DFT results

crystal  symmetry  case  theory  remark  result
V5In  Cmmm  -  HSE06  -  density of states N(E) averaged over approximately EF ± 0.2 eV 0.521 states/eV per atom
ZrRuN  P4/nmm  -  PBEsol  -  elastic stiffness coefficient c33 461.3 GPa; elastic stiffness coefficient c44 125.8 GPa; Poisson's ratio (Voigt–Reuss–Hill average) 0.273; longitudinal sound velocity vl (polycrystalline) 7.134 km/s; transverse sound velocity vt of the polycrystalline aggregate 3.986 km/s; Debye temperature ΘD from the average sound velocity 568.2 K
Sr₃GeN₃  R-3  -  PET-MAD-S 1.6 (machine-learned potential)  without LO-TO splitting  highest-frequency Γ mode without LO–TO splitting 577 cm^-1
Cs2Li4BiSb  Pmm2  -  r²SCAN+D4  doubtful  static dielectric constant ε0 11
Ca₃InAsO₃  P6₃/mmc  -  HSE06  -  theoretical smallest valence-to-conduction band gap at the same k-point 0.817 eV
ordered Mg₀.₅Zn₀.₅O  Cmmm  -0.75% equibiaxial strain in (001)  PET-OMAD-S (machine-learned potential)  -  average lattice thermal conductivity at 300 K 23.71 W/(m·K); direction-averaged lattice contribution to the thermal conductivity at 300 K with every element isotopically pure 25.10 W/(m·K)
Be₃Mg₅S₆Se₂  P3m1  -  MACE-MPA-0 (machine-learned potential)  -  lowest zone-centre optic mode frequency (negative when imaginary) 25.03 cm^-1
TaReMoP3  Cm  -  PET-MAD-S 1.6 (machine-learned potential)  -  polycrystalline shear modulus in the Voigt-Reuss-Hill approximation 114.0 GPa; modulus of elasticity (Hill average) 289.5 GPa; Poisson's ratio (Voigt–Reuss–Hill average) 0.269; longitudinal sound velocity vl (polycrystalline) 5.867 km/s; transverse sound velocity vt of the polycrystalline aggregate 3.296 km/s; Debye temperature ΘD from the average sound velocity 446.2 K
La₂Lu₃ZrGa₄  C222  -  PBEsol  -  mean separation ⟨d⟩ between zirconium and its 8 closest neighbors 2.996 Å
Hg₃ZnSeTe₃  Pmm2  +0.8% equibiaxial strain in (001)  r²SCAN  without LO-TO splitting  highest-frequency Γ mode without LO–TO splitting 176 cm^-1
Mg₂ScWS₆  R3  -  r²SCAN  -  density of states N(E) averaged over approximately EF ± 0.4 eV 0.413 states/eV per atom; frequency of the highest optical mode at Γ in the computed cell 415.0 cm^-1
ZrAl2Ge  I4/mmm  -  rev-vdW-DF2  -  density of states N(E) averaged over approximately EF ± 0.2 eV 0.426 states/eV per atom; avg. Fermi velocity vF 4.906 10⁵ m/s